Calculated properties

an H interstitial near the SiO<sub>2</sub>/GaN(1-100) interface (distance 5.3 Å into GaN from interface 1, bonding: 1 N at q = +1, 3 Ga at q = -1) was studied in r2SCAN (remark: one site in one model; shallow levels aren't counted; its depth differs with its charge), where its most stable defect charge state with the Fermi energy at the valence-band maximum of GaN equals 1 e and its lowest-energy charge state with the Fermi level at the GaN CBM equals -1 e.